{"formula": "CsRbHgTe", "sg": "F-43m, #216", "case": "neutral Te on the Hg site, simulation box of 32 atoms", "xc": "DFT-PBEsol", "total spin magnetic moment of the cell [μB]": 2, "maximum spin magnetic moment on a single atom [μB]": 0.709}
{"formula": "Ga5Al2As5Sb2", "sg": "Cm, #8", "case": "neutral Sb vacancy (next to 3 Al and 1 Ga), simulation box of 42 atoms", "xc": "MS-PBEl", "remark": "doubtful: the moment doesn't fit the electron count, so bands are partly filled on this k-mesh", "total spin magnetic moment of the cell [μB]": 0.743, "maximum spin magnetic moment on a single atom [μB]": 0.051}